Simulation summary

wurtzite GaN (P63mc), Sc on Ga's site next to a vacancy of Ga, charge -2, spin 1/2, about C1 symmetry, nucleus: Ga with 4 N at 1.92 to 1.96 Å, 1.92 Å from the atom with the most spin, the lower in isotropic coupling's size of 2 such by HSE06 (remark: the isotropic part lacks core polarization) => ⁶⁹Ga isotropic hyperfine coupling -102 MHz, ⁶⁹Ga anisotropic hyperfine parameter b (A∥ = a + 2b) 1.07 MHz
β-Ga2O3 (C2/m), Mg on Ga's site next to Mg on Ga's site, charge 0, spin 1, on the Ga site with 4 O at a mean 1.84 Å and the Ga site with 6 O at a mean 2.00 Å, about C1 symmetry, nucleus: Ga with 4 O at 1.82 to 1.88 Å, 1.88 Å from the atom with the most spin by PBEsol on HSE06 geometries (remark: the isotropic part lacks core polarization) => ⁶⁹Ga isotropic hyperfine coupling -33.3 MHz, ⁶⁹Ga anisotropic hyperfine parameter b (A∥ = a + 2b) -0.74 MHz
zinc-blende GaAs, Co(Ga), charge -1, spin 3/2, about Td symmetry, nucleus: Ga with 4 As at 2.45 to 2.46 Å, 8.01 Å from the atom with the most spin, mean of 12 alike by PBEsol on HSE06 geometries (remark: the isotropic part lacks core polarization) => ⁶⁹Ga isotropic hyperfine coupling 4.93 MHz, ⁶⁹Ga anisotropic hyperfine parameter b (A∥ = a + 2b) 0.31 MHz